Computed values

At the rev-vdW-DF2 level, Ta_Co in CoSi2(110) (Co/Si-terminated, site depth 1.9 Å) (Ta relaxes off the site) (remark: metastable, as the impurity lies lower away from the site) shows a vertical position of Ta above the clean surface's outermost atoms of -0.89 Å, a deviation of the tantalum atom from the regular lattice position of 1.04 Å, a shortest Ta–Si distance of 2.61 Å, a partial charge on Ta from Bader analysis of 0.85 e and a maximum relaxation distance of any host atom of 1.11 Å.